First-principles data

Y3Rh4In4 in Immm / r²SCAN / width of the energy range where the principal components of Re ε differ in sign: 0.00 eV / avg. Im ε_inter for λ from 800 to 2500 nm: 48
Ca2Ag12Ga5 in R-3m / r²SCAN / width of the energy range where the principal components of Re ε differ in sign: 0.00 eV / avg. Im ε_inter for λ from 800 to 2500 nm: 71
MgGa2 in Cmmm / r²SCAN / width of the energy range where the principal components of Re ε differ in sign: 0.00 eV / avg. Im ε_inter for λ from 800 to 2500 nm: 82
SrAgZnGa2 in I-4m2 / r²SCAN / width of the energy range where the principal components of Re ε differ in sign: 0.00 eV / avg. Im ε_inter for λ from 800 to 2500 nm: 22
Zr4PdPt in P4/mcc / r²SCAN / width of the energy range where the principal components of Re ε differ in sign: 0.00 eV / avg. Im ε_inter for λ from 800 to 2500 nm: 60
Sr3PdSn3Ge2 in P-62m / r²SCAN / width of the energy range where the principal components of Re ε differ in sign: 0.00 eV / avg. Im ε_inter for λ from 800 to 2500 nm: 27
Pd2Au5In4 in P2/m / r²SCAN / width of the energy range where the principal components of Re ε differ in sign: 0.00 eV / avg. Im ε_inter for λ from 800 to 2500 nm: 65
Y2Ni2Ir5 in R-3m / r²SCAN / width of the energy range where the principal components of Re ε differ in sign: 0.00 eV / avg. Im ε_inter for λ from 800 to 2500 nm: 61
BaSr2Sn6 in P6/mmm / r²SCAN / width of the energy range where the principal components of Re ε differ in sign: 0.00 eV / avg. Im ε_inter for λ from 800 to 2500 nm: 28
Cu8Ge3 in C2/m / r²SCAN / width of the energy range where the principal components of Re ε differ in sign: 0.00 eV / avg. Im ε_inter for λ from 800 to 2500 nm: 53
PdAl6Si2 in P-62m / r²SCAN / width of the energy range where the principal components of Re ε differ in sign: 0.00 eV / avg. Im ε_inter for λ from 800 to 2500 nm: 44
Ho2Ni3B6 in Cmmm / r²SCAN / width of the energy range where the principal components of Re ε differ in sign: 0.00 eV / avg. Im ε_inter for λ from 800 to 2500 nm: 36